DFT results

| Compound | System | Functional | Remark | Result |
|---|---|---|---|---|
| MoO<sub>2</sub>Br<sub>2</sub>* → MoOBr<sub>2</sub>* + O* on Mo(110) already carrying 3.6 × 10¹⁴ Br adatoms/cm² | A = 1.12 nm² | harmonic transition-state theory on optB88-vdW//rev-vdW-DF2 | the same calculation in rev-vdW-DF2 missed its lab check on clean surfaces' barriers; the layer rearranges into a higher form than its reference, and a lower one may exist; it may split as it lands; may be too fast, as any rise to the separated fragments isn't counted | 200 °C forward rate constant, log10(k/s⁻¹) 6.1; 300 °C forward rate constant, log10(k/s⁻¹) 7.3; 400 °C forward rate constant, log10(k/s⁻¹) 8.1 |
| SiFI(a) → SiF(a) + I(a) on the Si-terminated (112) face of the tetragonal polymorph of MoSi<sub>2</sub> | - | harmonic transition-state theory on rev-vdW-DF2 | this method missed its lab check on barriers | 200 °C forward rate constant, log10(k/s⁻¹) 11.8; 300 °C forward rate constant, log10(k/s⁻¹) 11.9; 400 °C forward rate constant, log10(k/s⁻¹) 11.9 |
| the reaction NH2NH* → NH2N* + H* on N/Ti-terminated TiN(100) | - | harmonic transition-state theory on RPBE//rev-vdW-DF2 | - | 200 °C forward rate constant, log10(k/s⁻¹) -3.3; 300 °C forward rate constant, log10(k/s⁻¹) -0.6; 400 °C forward rate constant, log10(k/s⁻¹) 1.3; log10 of the reverse rate constant in s⁻¹ at 300 °C, per site at unit coverages 8.1 |
| ligand-dissociation step Rh(CH<sub>3</sub>C(O)CHC(CH<sub>2</sub>)O)* ⟶ Rh* + CH<sub>3</sub>C(O)CHC(CH<sub>2</sub>)O* at the Rh(111) surface | - | harmonic transition-state theory on rev-vdW-DF2 | this method missed its lab check on barriers | 200 °C forward rate constant, log10(k/s⁻¹) 5.3; 300 °C forward rate constant, log10(k/s⁻¹) 6.6; 400 °C forward rate constant, log10(k/s⁻¹) 7.6; log10 of the reverse rate constant in s⁻¹ at 300 °C, per site at unit coverages 9.9 |
| transfer of the trimethylenemethane ligand from adsorbed Ru(tmm)(CO)<sub>2</sub> to the Ru(10-15) surface to leave adsorbed Ru(CO)<sub>2</sub> | tmm: trimethylenemethane | harmonic transition-state theory on r2SCAN+rVV10//rev-vdW-DF2 | the same calculation in rev-vdW-DF2 missed its lab check on barriers; the saddle is mainly another motion than the bond's breaking | 200 °C forward rate constant, log10(k/s⁻¹) 9.9; 300 °C forward rate constant, log10(k/s⁻¹) 10.4; 400 °C forward rate constant, log10(k/s⁻¹) 10.8; log10 of the reverse rate constant in s⁻¹ at 300 °C, per site at unit coverages 9.4 |
| reaction Ir(C2H4)2(Cp)* → Ir(C2H4)2* + (Cp)* on Al/Ir-terminated IrAl(110) | - | harmonic transition-state theory on RPBE//rev-vdW-DF2 | the path may rise further; a lower path, on which other bonds change too, may exist; only an estimate, as no saddle converged; the reactant is unbound in this method, so this means little | 200 °C forward rate constant, log10(k/s⁻¹) -11.3; 300 °C forward rate constant, log10(k/s⁻¹) -7.3; 400 °C forward rate constant, log10(k/s⁻¹) -4.4 |
| reaction H2* → 2 H* on Si-terminated CoSi2(111) precovered with 2.0 Co(Cp) per nm² | A = 1.49 nm² | harmonic transition-state theory on optB88-vdW//rev-vdW-DF2 | the same calculation in rev-vdW-DF2 missed its lab check on clean surfaces' barriers | 200 °C forward rate constant, log10(k/s⁻¹) 0.7; 300 °C forward rate constant, log10(k/s⁻¹) 2.5; 400 °C forward rate constant, log10(k/s⁻¹) 3.8; log10 of the reverse rate constant in s⁻¹ at 300 °C, per site at unit coverages 2.2; log10 of the probability of reaction per impinging gas molecule at 300 °C, provided the layer does not block it -9.9 |
| the reaction AlClF2* → AlClF* + F* on Al/Ni-terminated NiAl(110) | - | harmonic transition-state theory on optB88-vdW//rev-vdW-DF2 | the same calculation in rev-vdW-DF2 missed its lab check on barriers | 200 °C forward rate constant, log10(k/s⁻¹) 5.1; 300 °C forward rate constant, log10(k/s⁻¹) 6.5; 400 °C forward rate constant, log10(k/s⁻¹) 7.6; log10 of the reverse rate constant in s⁻¹ at 300 °C, per site at unit coverages 11.5; common logarithm of the reaction probability per molecule striking the surface from the gas at 300 °C 0.0 |